r²SCAN-D4/SMD//B3LYP-D4 with no outer waters predicts that the aqueous conversion of [Bi(C6H4O7)(H2O)3]⁻ (distorted pentagonal pyramidal, singlet, ligand bound by 1 alcohol O and 2 carboxyl O) to [Bi(C6H4O7)(H2O)2]⁻ (square pyramidal, singlet, ligand bound by 1 alcohol O and 2 carboxyl O) (balanced by liquid water; ligand, in any protonation state: citrate) (remark: not checked against measurements) has a standard Gibbs free energy change at 25 °C of -6.6 kJ/mol. PBE0-D3(BJ)/SMD//B3LYP-D4 with no outer waters gives the aqueous conversion of [Co(SO4)2(H2O)4]⁻ (octahedral, singlet, ligand bound by 2 sulfuryl O) to [Co(SO4)2(H2O)4]⁻ (octahedral, quintet, ligand bound by 2 sulfuryl O) (ligand, in any protonation state: sulfate) (remark: not checked against measurements) a standard Gibbs free energy change at 25 °C of -1.1 kJ/mol.